Computed values

We ran PBEsol on HSE06 geometries on a Si–Si defect pair (Si_{Zr}–Si_{Zr}) in monoclinic ZrO2 (P21/c, #14) (charge -1, spin 1/2, about C1 symmetry, nucleus: Zr with 7 O at 2.08 to 2.46 Å, with the most spin) (remark: not checked against measurements; this charge is never the stable one) and found that its quadrupolar coupling constant of ⁹¹Zr is -28.8 MHz. We ran r²SCAN on HSE06 geometries on a Ga–Ti defect pair (Ga_{Hf}–Ti_{Hf}) in ordered Hf0.5Zr0.5O2 (Pc, #7) (polar orthorhombic phase, Hf and Zr in alternate (001) planes, charge 0, spin 1/2, about C1 symmetry, nucleus: Zr with 7 O at 2.03 to 2.29 Å, 3.53 Å from the atom with the most spin) (remark: not checked against measurements; a lower, rearranged state exists) and found that its quadrupolar coupling constant of ⁹¹Zr is -27.9 MHz.